First-principles data

MACE-MPA-0 (machine-learned potential) gives La<sub>2</sub>CdSnO<sub>6</sub> [P4/mmm] a volume of 14.5 Å³/atom.
PBE+U gives Ba<sub>2</sub>Sr<sub>2</sub>Co<sub>3</sub>F<sub>14</sub> [P-62m] a net magnetic moment of 0.14 μB/atom.